First-principles data

tetragonal CrPd4 in I4/m
functional: HSE06
remark: not the ground state
density of states within about 0.2 eV of the Fermi level: 0.626 states/eV per atom
spin polarisation near the Fermi level: 66.16 %
largest spin moment on one atom: 3.671 μB

orthorhombic SrAgZn2In in Imm2, (100)-oriented surface, d_slab = 8.7 Å
functional: optPBE-vdW
density of states within about 0.2 eV of the Fermi level: 0.589 states/eV per atom

rhombohedral Fe3AlGe in R-3m, (10-11)-oriented surface, d_slab = 4.2 Å
functional: HSE06
density of states within about 0.2 eV of the Fermi level: 0.280 states/eV per atom
spin polarisation near the Fermi level: 27.66 %
largest spin moment on one atom: 2.897 μB

tetragonal RhCo2Pt in I-4m2, (100)-oriented surface, d_slab = 5.5 Å
functional: r2SCAN+rVV10
density of states within about 0.2 eV of the Fermi level: 0.955 states/eV per atom
largest spin moment on one atom: 2.218 μB

orthorhombic NbPtSi in Pnma, (010)-oriented surface, d_slab = 7.6 Å
functional: r2SCAN
density of states within about 0.2 eV of the Fermi level: 0.809 states/eV per atom

Au2In2SnBi in R3m
functional: HSE06
density of states within about 0.2 eV of the Fermi level: 0.283 states/eV per atom

trigonal Ag5Cu4 in P31m, (10-10)-oriented surface, d_slab = 16.5 Å
functional: PBEsol
density of states within about 0.2 eV of the Fermi level: 0.291 states/eV per atom

hexagonal MnIr3 in P-6m2, (11-20)-oriented surface, d_slab = 4.0 Å
functional: r2SCAN
density of states within about 0.2 eV of the Fermi level: 1.170 states/eV per atom
spin polarisation near the Fermi level: 14.46 %
largest spin moment on one atom: 3.119 μB

orthorhombic La2GaTe in Cmcm
functional: mBEEF
density of states within about 0.2 eV of the Fermi level: 0.697 states/eV per atom

SrAg2In5, (010) film, about 12 Å thick (on the ordered crystal's own axes), with Tl for the outermost In
functional: PBEsol
remark: doubtful
density of states within about 0.2 eV of the Fermi level: 0.473 states/eV per atom

Ni8SnAs2 in P-1, (001) surface, 12.0 Å film
functional: HSE12s
density of states within about 0.2 eV of the Fermi level: 0.448 states/eV per atom

tetragonal V7Ru in I4/mmm, (100)-oriented surface, d_slab = 8.4 Å
functional: HSE06
density of states within about 0.2 eV of the Fermi level: 0.772 states/eV per atom

tetragonal Au4Cu4Sn in I4/m, (001)-oriented surface, d_slab = 6.5 Å
functional: r2SCAN
remark: doubtful
density of states within about 0.2 eV of the Fermi level: 0.411 states/eV per atom

SrScP in P4/nmm
functional: r2SCAN+SOC
density of states within about 0.2 eV of the Fermi level: 0.709 states/eV per atom

tetragonal Ba2IrO4 in I4/mmm, (100)-oriented surface, d_slab = 6.0 Å
functional: HSE06
density of states within about 0.2 eV of the Fermi level: 0.312 states/eV per atom

RuPt4Pd in P4/mmm, (110) surface, 5.8 Å film
functional: MS-B86bl
density of states within about 0.2 eV of the Fermi level: 1.367 states/eV per atom